First-principles data

We ran HSE06 hybrid DFT on a Be_Mg center in magnesium aluminate spinel (remark: a charge may not be stable) and found that its emission linewidth at room temperature for electron capture by the +1 charge state is 0.88 eV. We ran r2SCAN+rVV10 on SiH2(NHtBu)2 adsorbed on a free monolayer of WS2 (coverage 0.72 per nm², intact) (remark: not checked against measurements) and found that its electronic adsorption energy ΔE_ads, exothermic negative is -0.65 eV. We ran RPBE//rev-vdW-DF2 on the reaction SiCl4* → SiCl3* + Cl* on Si-terminated tetragonal WSi2(112) precovered with 8.0 Cl per nm² (1.24 nm² cell) (remark: the layer has a lower arrangement that the search missed; the barrier may be too high, as the path starts above the reactants' lowest state; the surface itself rearranges; the layer rearranges into a higher form than its reference, and a lower one may exist; may include a further rebuilding of the surface) and found that its TS energy vs. gas-phase reactant is 4.71 eV. We ran r2SCAN+rVV10 with HSE06 band edges on interstitial P in 1T-HfS2 in P-3m1 (remark: a lower state may be missing; such peaks were too low in GaN) and found that its emission peak energy for radiative hole capture in charge state -1 is 0.71 eV.